Simulation summary

| formula | symmetry | theory | remark | result |
|---|---|---|---|---|
| Y3PdSi3 | C2/m | r²SCAN | - | single-crystal elastic constant C44 75.9 GPa; single-crystal elastic constant C55 62.7 GPa; single-crystal elastic constant C66 73.2 GPa; single-crystal elastic constant C15 -2.7 GPa; single-crystal elastic constant C25 4.1 GPa; single-crystal elastic constant C35 6.8 GPa |
| C12H10Cl2N2O4Pd | P-1, triclinic | r²SCAN+rVV10 | - | single-crystal elastic constant C24 30.6 GPa; single-crystal elastic constant C25 -14.5 GPa; single-crystal elastic constant C26 -5.6 GPa; single-crystal elastic constant C34 41.6 GPa; single-crystal elastic constant C35 -15.4 GPa; single-crystal elastic constant C36 -8.9 GPa |
| β-VO(PO4) | - | r²SCAN | - | single-crystal elastic constant C11 59.1 GPa; single-crystal elastic constant C12 35.5 GPa; single-crystal elastic constant C13 20.6 GPa; single-crystal elastic constant C22 251 GPa; single-crystal elastic constant C23 32.7 GPa; single-crystal elastic constant C33 60.6 GPa |
| ZrTiAg4 | P4/mmm, tetragonal | r²SCAN | elastically unstable | single-crystal elastic constant C11 127 GPa; single-crystal elastic constant C12 131 GPa; single-crystal elastic constant C13 93.6 GPa; single-crystal elastic constant C33 173 GPa; single-crystal elastic constant C44 61.5 GPa; single-crystal elastic constant C66 95.2 GPa |
| LaMgSnBi | Pmmm | r²SCAN+rVV10 | - | single-crystal elastic constant C44 26.3 GPa; single-crystal elastic constant C55 32.7 GPa; single-crystal elastic constant C66 29.6 GPa |
| Sc6Ga2N | Fm-3m | r²SCAN | - | single-crystal elastic constant C11 126 GPa; single-crystal elastic constant C12 65.1 GPa; single-crystal elastic constant C44 63.8 GPa |
| Ag2Au4In3 | C2/m, monoclinic | r²SCAN | - | single-crystal elastic constant C44 25.1 GPa; single-crystal elastic constant C55 24.0 GPa; single-crystal elastic constant C66 33.1 GPa; single-crystal elastic constant C15 -19.8 GPa; single-crystal elastic constant C25 -4.0 GPa; single-crystal elastic constant C35 2.6 GPa |
| ZrPd5As | P4/mmm | r²SCAN | - | single-crystal elastic constant C11 216 GPa; single-crystal elastic constant C12 148 GPa; single-crystal elastic constant C13 138 GPa; single-crystal elastic constant C33 215 GPa; single-crystal elastic constant C44 59.5 GPa; single-crystal elastic constant C66 73.8 GPa |